Q: What does ωB97M-V//ωB97X-D3(BJ) give for the gas-phase dissociation GaMe3(C2H4)⁻ → GaMe2(C2H4) + CH3⁻ (remark: not checked against measurements)?
A: The dissociation energy at 0 K is 3.05 eV.

Task: estimate the HSE06 on r²SCAN geometries result for an O atom (bonded to 2 In, 1 Ga and 1 Zn; 3.76 Å from the defect) at interstitial H (charge -1; as H on metal; nearest metals Zn at 1.8 Å, In at 1.9 Å, Zn at 2.9 Å, Ga at 3.0 Å and Zn at 3.2 Å) in In-Ga-Zn oxide (amorphous, 1:1:2 metal atomic ratio) (remark: such values missed their lab check; a learned potential made the glass; usually not the lowest form at this charge).
Answer: quadrupole coupling C_Q of ¹⁷O 3.11 MHz

Q: What does B3LYP-D4/C-PCM with no outer waters give for aqueous [Zr(C2H5O2)(OH)3(H2O)] (distorted octahedral, singlet, ligand bound by 1 alcohol O and 1 alcohol OH, protonated at coordinated alcohol O; ligand, in any protonation state: ethylene glycol)?
A: The highest harmonic wavenumber is 3845 cm-1.

Q: What does HSE06 on r²SCAN geometries give for an O atom (bonded to 2 In and 2 Ga; 3.71 Å from the defect) at an O vacancy (charge 0; the missing O was bonded to 3 In and 1 Zn; nearest metals In at 1.9 Å, In at 2.2 Å, Zn at 2.3 Å, In at 2.3 Å and Zn at 3.2 Å) in In-Ga-Zn oxide (amorphous, 4:2:3 metal atomic ratio) (remark: such values missed their lab check; a learned potential made the glass; it may ionize in a larger cell)?
A: The quadrupole coupling C_Q of ¹⁷O is 3.86 MHz.